We ran TASK on Ga substituting for Ge (next to 2 S and 4 Se) in a sheet of Sn2Ge2S3Se5 (1 in 4) and found that its calculated widest band gap in the vicinity of the Fermi level is 1.086 eV and its calculated E_gap (HOMO-LUMO) is 0.000 eV. Experimentally, Cd0.75Hg0.25Te (alloy, F-43m) has an optical gap of 1.15 eV (film, electrodeposited as x = 0.72, annealed at 300 C with Hg loss, optical absorption). We ran GGA-PBEsol on the point defect Sb_Cd (site 2 of 2) in Cd₃HgTe₄ (I-42m, no. 121) (site fraction 1/15) and found that its calculated widest band gap in the vicinity of the Fermi level is 0.524 eV and its calculated E_gap (HOMO-LUMO) is 0.000 eV. When a neutral B vacancy in GaAl4BN6 (P3) (72-atom cell) is calculated with HSE, the calculated widest band gap in the vicinity of the Fermi level is 2.742 eV, the calculated E_gap (HOMO-LUMO) is 1.486 eV, the total magnetic moment per cell is 3 Bohr magnetons and the maximum site-projected spin moment is 0.565 Bohr magnetons. Experimentally, undoped SiC (21R, R3m) has a band gap of 2.86 eV (4.2 K, indirect, exciton gap (exciton binding energy not added)). When Sb substituting for Si (site 2 of 7) in 21R-SiC (R3m) (14.3% Sb) is calculated with r²SCAN, the calculated widest band gap in the vicinity of the Fermi level is 0.999 eV and the calculated E_gap (HOMO-LUMO) is 0.000 eV.